| formula | space group | system | functional | remark | result | measured |
|---|---|---|---|---|---|---|
| ordered In0.5Al0.5Sb | R3m, #160 | pressure: 2 GPa | DFT-PBE | without LO-TO splitting | highest-frequency Γ mode without LO–TO splitting 312 cm^-1 | - |
| ZnGa2S4 | P-42m | - | DFT-PBEsol | - | lattice parameter a 5.154 Å; c lattice constant 5.318 Å; density ρ 3.915 g/cm3 | ZnGa2S4 (phase not stated): density 3.8 g/cm³ (structure assignment uncertain) |
| ordered Ba0.5Sr0.5PbO3 | Imm2, #44 | +1.5% shear, axes [100] and [010] | DFT-PBEsol | - | average electron effective mass 0.47 m₀ | - |
| NbTa5N6 | P-6, #174 | - | SevenNet-0 (machine-learned potential) | - | lowest optical phonon frequency at Γ (imaginary shown as negative) 91.07 cm^-1 | - |
| Ti3AgSe6 | P-3m1, #164 | - | DFT (LDA) | - | volume 19.9 Å³ per atom | - |
| Sn2Si2CGe3 | Amm2, #38 | - | DFT-PBEsol | - | enthalpy of formation 0.34 eV atom⁻¹ | - |
| Mg4GeSiO8 | I-4 | - | DFT-PBE | - | density ρ 3.196 g/cm3; ⟨dNN⟩ 1.792 Å; lattice parameter a 7.122 Å; c lattice constant 6.678 Å; average distance from the Mg site to its 4 nearest neighbors 1.994 Å | - |
| HfGeO4 | P-421m, #113 | - | DFT-r2SCAN | - | C13 162.5 GPa; C33 507.8 GPa; C44 126.8 GPa; Poisson's ratio from the Hill-averaged bulk and shear moduli 0.275; aggregate compressional wave velocity VP 7.061 km/s; polycrystalline shear wave velocity 3.932 km/s | - |
| TiNbSnSrO6 | F-43m, #216 | pressure: 2.5 GPa | CHGNet 0.3.0 (machine-learned potential) | - | volume 12.8 Å³ per atom | - |
| Hf3PtS3Se5 | P3m1 | - | PBE+D3(BJ) | - | density ρ 7.516 g/cm3; ⟨dNN⟩ 2.567 Å; lattice parameter a 3.679 Å; c lattice constant 23.03 Å; average distance from the Pt site to its 6 nearest neighbors 2.507 Å | - |
| NaInO | P4/mmm, #123 | +0.5% isotropic strain within the (001) plane | PET-OMat-S (machine-learned potential) | - | volume 17.5 Å³ per atom | - |
| ordered WReS1.5Se2.5 | P3m1, #156 | - | SCAN | doubtful: it includes the strain energy of another functional's geometry | enthalpy of formation -0.37 eV atom⁻¹ | - |